First-principles data

r2SCAN run on Mg3Hg2Se2Te3 (space group Imm2) finished: computed E_gap = 0.98 eV
HSE12s run on monoclinic ordered CdSe0.125S0.375Te0.5 (space group Pm), at 2 GPa finished: computed E_gap = 0.95 eV
r2SCAN run on Ir5Al7 (space group P3m1) finished: computed E_gap = 0.00 eV
HSE06 run on tetragonal Ag4Te4Ti (space group I-42m) finished: computed E_gap = 1.58 eV
PBEsol run on monoclinic Cd4S3Te3Zn2 (space group Cm), -1% biaxial strain in the (001) plane (remark: doubtful: the gap is so narrow that the bands may be crossed or inverted) finished: computed E_gap = 0.07 eV
HSE06 run on orthorhombic S2SeY2 (space group Immm) finished: computed E_gap = 2.80 eV
HSE06+D3 run on monoclinic C10H8N6 (space group P2_1) finished: computed E_gap = 4.84 eV
r2SCAN+D3(BJ) run on trigonal CrS6Ta2 (space group P-31m) finished: computed E_gap = 0.00 eV
rMS-RPBEl run on tetragonal B2Co2LaO3Y2 (space group I4/mmm) finished: computed E_gap = 0.00 eV
CAM-B3LYP run on tetragonal O2Sr2Te2Zr (space group I4/mmm) finished: computed E_gap = 4.30 eV
r2SCAN run on tetragonal GdGeSiZn2 (space group I4mm) finished: computed E_gap = 0.00 eV
HSE06 run on monoclinic GeLi2PbS3Se (space group Cm) finished: computed E_gap = 2.78 eV
vdW-DF-cx run on orthorhombic Ba2HfOS3 (space group Immm), +1% biaxial strain in the (001) plane finished: computed E_gap = 1.56 eV
PBEsol run on orthorhombic B4GaHf (space group Immm), on the lattice of AlGaB4 finished: computed E_gap = 0.00 eV
PBEsol run on trigonal BaO2Zn (space group P3_121), +2% uniaxial strain along [0001] finished: computed E_gap = 2.35 eV
PBEsol run on GaBi3Se2Te4 (space group Imm2) finished: computed E_gap = 0.00 eV
GW (G₀W₀@r2SCAN) run on C8H26Al2N4 (space group P-1) finished: computed E_gap = 6.20 eV
r2SCAN0 run on Zr2TiS3Se3 (space group R3), +1% uniaxial strain along [11-20], other dimensions held finished: computed E_gap = 1.92 eV
HSE12s run on tetragonal ordered Ta0.5Nb0.5Sn2 (space group I422), +4.5% biaxial strain in the (110) plane finished: computed E_gap = 0.00 eV
HSE06+D3(BJ) run on CF3I (space group Cmce), at 1.5 GPa finished: computed E_gap = 4.43 eV
LDA (VWN) run on trigonal Al3Co2 (space group P-3m1) finished: computed E_gap = 0.00 eV
r2SCAN run on hexagonal AlCoTa (space group P-62m) finished: computed E_gap = 0.00 eV
PBEsol run on rhombohedral AlPtSr2 (space group R3m), -1.2% biaxial strain in the (0001) plane finished: computed E_gap = 0.00 eV
BEEF-vdW run on Fe3CoPtNi5 (space group Pm) finished: computed E_gap = 0.00 eV